At the BEEF-vdW on rev-vdW-DF2 geometries level, an ordered monolayer of the phosphonic acid C12H27O3P (R-PO(OH)2 → RPO3* + H2, R = dodecyl) on bare Pt(111) substrate (3.75 molecules/nm², 1 per cell) (remark: this kind of calculation missed its lab check; such changes were mostly too negative) shows a work function shift ΔΦ on coating of -1.20 eV.